Within r2SCAN+SOC, electrons in LiAlTe2 (I-42d) is found to have an absolute Seebeck coefficient S(T = 900 K) at doping level N = 1e+18 cm⁻³ of -669 uV/K, an absolute Seebeck coefficient S(T = 900 K) at doping level N = 1e+19 cm⁻³ of -472 uV/K, an absolute Seebeck coefficient S(T = 900 K) at doping level N = 1e+20 cm⁻³ of -285 uV/K and an absolute Seebeck coefficient S(T = 900 K) at doping level N = 1e+21 cm⁻³ of -137 uV/K.
Within r2SCAN+SOC, electrons in ZrTi2N4 (Cmcm) (remark: The undoped crystal's own electrons and holes change the coefficient by 10 μV/K or more up to 10²⁰ per cm³ at 300 K, up to 10²¹ at 600 K and up to 10²¹ at 900 K, and the second set's often at heavier doping and lower temperature too. Those values, of which some even have their sign reversed, hang on the overlap, and on giving electrons and holes the same relaxation time. r2SCAN can close a real gap. HSE06 gives these bands no gap) is found to have an absolute Seebeck coefficient S(T = 900 K) at doping level N = 1e+18 cm⁻³ of 4 uV/K, an absolute Seebeck coefficient S(T = 900 K) at doping level N = 1e+19 cm⁻³ of 4 uV/K, an absolute Seebeck coefficient S(T = 900 K) at doping level N = 1e+20 cm⁻³ of 0 uV/K and an absolute Seebeck coefficient S(T = 900 K) at doping level N = 1e+21 cm⁻³ of -38 uV/K.
Electrons in CsMnO4 (Pnma) was studied in r2SCAN+SOC (remark: The electrons are so heavy that they may hop rather than move in bands, which the calculation assumes), where its absolute Seebeck coefficient S(T = 900 K) at doping level N = 1e+18 cm⁻³ equals -858 uV/K, its absolute Seebeck coefficient S(T = 900 K) at doping level N = 1e+19 cm⁻³ equals -660 uV/K, its absolute Seebeck coefficient S(T = 900 K) at doping level N = 1e+20 cm⁻³ equals -462 uV/K and its absolute Seebeck coefficient S(T = 900 K) at doping level N = 1e+21 cm⁻³ equals -262 uV/K.
Holes in HfOS (P213) was studied in r2SCAN+SOC, where its absolute Seebeck coefficient S(T = 900 K) at doping level N = 1e+18 cm⁻³ equals 719 uV/K, its absolute Seebeck coefficient S(T = 900 K) at doping level N = 1e+19 cm⁻³ equals 521 uV/K, its absolute Seebeck coefficient S(T = 900 K) at doping level N = 1e+20 cm⁻³ equals 326 uV/K and its absolute Seebeck coefficient S(T = 900 K) at doping level N = 1e+21 cm⁻³ equals 156 uV/K.